Simulation summary

LaFeCuC (P4/nmm, tetragonal) was studied in DFT (r2SCAN) (remark: The state that began with all its spins parallel has moments of quite other sizes, and lies 36 meV per spin above this order in r2SCAN, which is far less than in the model. So its spins don't follow the model, and none of these values can be relied on), where its Weiss temperature θ_W equals -443 K. Sc3PN (Cmcm, orthorhombic) was studied in DFT (r2SCAN), where its minimum Sc–N interatomic distance equals 2.19 Å and its minimum Sc–P interatomic distance equals 2.65 Å. Within DFT (r2SCAN), the 193Ir Mössbauer spectrum of Ac2AgIrO8 (P-1, triclinic) is found to have a quadrupole splitting (QS) at the Ir site of 2.63 mm/s, an electric field gradient V_zz at Ir of 16.1 ×10²¹ V/m² and an EFG asymmetry parameter η at the Ir site of 0.59. an indium monoselenide/palladium diselenide heterobilayer was studied in r2SCAN+rVV10, where its interfacial dipole shift equals -0.05 eV. Within r2SCAN with HSE06 band edges, an Al dopant on a Ge site in K2GeF6 (P-3m1, trigonal) (under the most favorable growth conditions for the defect) (remark: further charges may be stable) is found to have a formation energy at the VBM for charge state 0 of 0.14 eV. Within r2SCAN with HSE06 band edges, interstitial Al in Mg3Al14O24 (Cm) (in the growth that favours it most) (remark: further charges may be stable) is found to have a formation energy at the VBM for charge state +1 of -0.75 eV. the tetragonal zinc tin arsenide (100)/tetragonal cadmium tin arsenide (100) interface, fit 2 was studied in r2SCAN+rVV10 with dielectric-dependent hybrid r2SCAN band edges (remark: not checked against measurements), where its valence band discontinuity ΔE_v (positive if higher in the film) equals 0.04 eV. Within DFT (r2SCAN), the 193Ir Mössbauer spectrum of LaIrIn (C2/m, monoclinic) is found to have a quadrupole splitting (QS) at the Ir site of 7.65 mm/s, an electric field gradient V_zz at Ir of 47.4 ×10²¹ V/m² and an EFG asymmetry parameter η at the Ir site of 0.53.